First-principles data

Calculations on a (110)-oriented film of Au8Sb (about 13 Å thick, with palladium in place of the outermost gold) with PBEsol yield an avg. NN distance rNN of 2.716 angstrom, a distance between the outermost atomic planes of 10.04 angstrom and a nearest-neighbour separation between a substitutional atom and the host film of 2.579 angstrom.
Calculations on As substituting for S (site 1 of 3) in S5Se3Sn3W (space group Cm, No. 8) (1-in-10 replacement) with r²SCAN yield a substitution energy of 1.5 eV.
Calculations on the (111) face of cobalt (space group Fm-3m, No. 225) (4.0-Å-thick slab) with r²SCAN (remark: doubtful) yield a total magnetic moment per atom of 1.8 μB per atom.
With r²SCAN, we obtain for the (001) face of LAO (space group C2/c, No. 15) (11.3-Å-thick slab) an ionization energy of 5.0 eV.
With HSE06, we obtain for a neutral Ni-on-Ru antisite defect in Al4Cu2NiRu (space group Amm2, No. 38) (supercell size: 32 atoms, reference: pure elements) (remark: doubtful: it includes the strain energy of another functional's geometry) an E_f of 0.8 eV.
With PBEsol, we obtain for Sc4SeTe (space group Cmcm, No. 63) a D(E) averaged from about 0.4 eV below to about 0.4 eV above EF of 0.867 states/eV per atom and a ΔH_mix relative to Sc2Te (I4/mmm) and Sc2Se (I4/mmm) of 26.25 meV/atom.
With PBEsol, we obtain for BaCuGa2 (space group Cmcm, No. 63) a lowest optical phonon frequency at Γ (imaginary shown as negative) of 56.05 cm-1.
With r2SCAN+rVV10, we obtain for In substituting for Tl in Li5Tl2 (space group R-3m, No. 166) (1-in-8 replacement) (remark: doubtful: it includes the strain energy of another functional's geometry) a substitution energy of -0.2 eV.
Calculations on Fe5Ga (space group C2/m, No. 12) with MACE-MPA-0 (machine-learned potential) yield an elastic Debye temperature θD of 454.3 K.
With r²SCAN, we obtain for the (001) face of NZr2 (space group I4_1/amd, No. 141) (4.8-Å-thick slab) an avg. NN distance rNN of 2.276 angstrom, a film thickness (nucleus to nucleus) of 2.657 angstrom and a shortest interatomic contact of 2.273 angstrom.
Calculations on Ba3RaF8 (space group Pm-3m) with PET-MAD-S 1.6 (machine-learned potential) yield an arithmetic mean of the Voigt and Reuss shear moduli of 26.70 GPa, a modulus of elasticity (Hill average) of 69.66 GPa, an ω_max(Γ) of the simulation cell of 306.0 cm-1, a ΔH_mix relative to RaF2 (Fm-3m) and BaF2 (Fm-3m) of -11.53 meV/atom, a VRH Poisson's ratio of 0.304 and a longitudinal acoustic velocity (polycrystalline average) of 4.200 km s⁻¹.
With PET-OMAD-S+D3(BJ) (machine-learned potential), we obtain for S4SnZr (space group Pmc2_1, No. 26) (remark: without LO-TO splitting) a highest phonon wavenumber at q = 0 (without LO–TO splitting) of 357 cm-1.